Calculated properties

r²SCAN+SOC gives electrons in orthorhombic CH<sub>4</sub>N<sub>3</sub>Rb (rubidium guanidinate) (Pnma, orthorhombic) a thermoelectric power (TEP) at 600 K with doping of 1e+18 per cubic centimetre of -745 μV K⁻¹, a thermoelectric power (TEP) at 600 K with doping of 1e+19 per cubic centimetre of -547 μV K⁻¹, a thermoelectric power (TEP) at 600 K with doping of 1e+20 per cubic centimetre of -348 μV K⁻¹ and a thermoelectric power (TEP) at 600 K with doping of 1e+21 per cubic centimetre of -152 μV K⁻¹.
r²SCAN+SOC gives holes in rhombohedral strontium titanium oxide Sr<sub>2</sub>Ti<sub>7</sub>O<sub>16</sub> (R-3, rhombohedral) a thermoelectric power (TEP) at 600 K with doping of 1e+18 per cubic centimetre of 799 μV K⁻¹, a thermoelectric power (TEP) at 600 K with doping of 1e+19 per cubic centimetre of 600 μV K⁻¹, a thermoelectric power (TEP) at 600 K with doping of 1e+20 per cubic centimetre of 403 μV K⁻¹ and a thermoelectric power (TEP) at 600 K with doping of 1e+21 per cubic centimetre of 209 μV K⁻¹.
HSE06+SOC predicts that electrons in AlB2-type hafnium diboride (P6/mmm, hexagonal) has a thermoelectric power (TEP) at 600 K with doping of 1e+18 per cubic centimetre of -20 μV K⁻¹, a thermoelectric power (TEP) at 600 K with doping of 1e+19 per cubic centimetre of -20 μV K⁻¹, a thermoelectric power (TEP) at 600 K with doping of 1e+20 per cubic centimetre of -19 μV K⁻¹ and a thermoelectric power (TEP) at 600 K with doping of 1e+21 per cubic centimetre of -16 μV K⁻¹.
HSE06+SOC gives electrons in orthorhombic HgGeS (Pmmn, orthorhombic) a thermoelectric power (TEP) at 600 K with doping of 1e+18 per cubic centimetre of -5 μV K⁻¹, a thermoelectric power (TEP) at 600 K with doping of 1e+19 per cubic centimetre of -6 μV K⁻¹, a thermoelectric power (TEP) at 600 K with doping of 1e+20 per cubic centimetre of -18 μV K⁻¹ and a thermoelectric power (TEP) at 600 K with doping of 1e+21 per cubic centimetre of -58 μV K⁻¹.
r²SCAN+SOC predicts that holes in Rb3BAs2 (C2/c) has a thermoelectric power (TEP) at 600 K with doping of 1e+18 per cubic centimetre of 698 μV K⁻¹, a thermoelectric power (TEP) at 600 K with doping of 1e+19 per cubic centimetre of 500 μV K⁻¹, a thermoelectric power (TEP) at 600 K with doping of 1e+20 per cubic centimetre of 304 μV K⁻¹ and a thermoelectric power (TEP) at 600 K with doping of 1e+21 per cubic centimetre of 126 μV K⁻¹.
HSE06+SOC gives electrons in Cu2ZnO4 (I41/amd) a thermoelectric power (TEP) at 600 K with doping of 1e+18 per cubic centimetre of -752 μV K⁻¹, a thermoelectric power (TEP) at 600 K with doping of 1e+19 per cubic centimetre of -554 μV K⁻¹, a thermoelectric power (TEP) at 600 K with doping of 1e+20 per cubic centimetre of -356 μV K⁻¹ and a thermoelectric power (TEP) at 600 K with doping of 1e+21 per cubic centimetre of -164 μV K⁻¹.
r²SCAN+SOC predicts that holes in orthorhombic HfZrO<sub>4</sub> (HZO) (Cmmm, orthorhombic) has a thermoelectric power (TEP) at 600 K with doping of 1e+18 per cubic centimetre of 671 μV K⁻¹, a thermoelectric power (TEP) at 600 K with doping of 1e+19 per cubic centimetre of 473 μV K⁻¹, a thermoelectric power (TEP) at 600 K with doping of 1e+20 per cubic centimetre of 278 μV K⁻¹ and a thermoelectric power (TEP) at 600 K with doping of 1e+21 per cubic centimetre of 111 μV K⁻¹.
HSE06+SOC gives electrons in tetragonal AlAgSiSe<sub>4</sub> (I-4, tetragonal) a thermoelectric power (TEP) at 600 K with doping of 1e+18 per cubic centimetre of -448 μV K⁻¹, a thermoelectric power (TEP) at 600 K with doping of 1e+19 per cubic centimetre of -261 μV K⁻¹, a thermoelectric power (TEP) at 600 K with doping of 1e+20 per cubic centimetre of -134 μV K⁻¹ and a thermoelectric power (TEP) at 600 K with doping of 1e+21 per cubic centimetre of -80 μV K⁻¹.